{"formula": "Sc4AsTe3", "sg": "Cmmm", "xc": "PBEsol+SOC", "λep": 0.31, "share of the total EPC constant due to the three lowest-frequency phonon branches [%]": 19, "superconducting Tc [K]": 0.00, "Tc (anisotropic) [K]": 0.00, "Sommerfeld constant γ including the electron-phonon factor (1 + λ) [mJ/(K² mol of formula units)]": 13, "spin-summed Fermi-level DOS [per eV per atom]": 0.55}
{"formula": "Mg3TeO6", "sg": "R-3", "case": "300 K", "xc": "DFT-r2SCAN", "a-axis lattice thermal conductivity [W/(m K)]": 8.4, "κL,b [W/(m K)]": 8.4, "κL,c [W/(m K)]": 8.4}
{"formula": "N2O4", "sg": "P21/c", "xc": "r²SCAN+rVV10", "max. phonon frequency [cm^-1]": 1850, "ωLO,max at Γ [cm^-1]": 1850, "average phonon frequency [cm^-1]": 598, "Debye temperature from the mean lattice vibrational frequency [K]": 1147, "maximum phonon gap [cm^-1]": 417, "energy of zero-point lattice vibrations [meV/atom]": 111.2}
{"formula": "Ca2MgMoN4", "sg": "Pmn21", "xc": "DFT-HSE06", "optical dielectric constant": 4.71, "refractive index (RI)": 2.17, "n_max − n_min": 0.072, "reflectivity below the band gap": 0.136, "electronic polarisability [Å³ per formula unit]": 16.2}
{"formula": "weberite-type Y3TaO7", "sg": "C2221", "xc": "DFT-r2SCAN", "stiffness coefficient c11 [GPa]": 181, "stiffness coefficient c12 [GPa]": 76.9, "stiffness coefficient c13 [GPa]": 109, "stiffness coefficient c22 [GPa]": 296, "stiffness coefficient c23 [GPa]": 111, "stiffness coefficient c33 [GPa]": 321}
{"formula": "Mg5Te4S", "sg": "P3m1", "xc": "r²SCAN+rVV10", "constant-volume specific heat capacity at 298 K [J/g·K]": 0.349}
{"formula": "InS", "sg": "P-6m2", "xc": "r²SCAN+rVV10 and r²SCAN", "remark": "signs depend on the cell's orientation", "piezoelectric polarisation per unit strain, e22 [C/m²]": -0.01}
{"formula": "NiSi", "sg": "Pmmn", "xc": "DFT-r2SCAN", "rms vibrational amplitude of Ni in the a direction at 298 K [Å]": 0.080, "Ni rms displacement from equilibrium along b, ⟨u_b²⟩^(1/2), at 298 K [Å]": 0.073, "u_rms,∥c(Ni, 298 K) [Å]": 0.058, "rms vibrational amplitude of Si in the a direction at 298 K [Å]": 0.079, "Si rms displacement from equilibrium along b, ⟨u_b²⟩^(1/2), at 298 K [Å]": 0.074, "u_rms,∥c(Si, 298 K) [Å]": 0.058}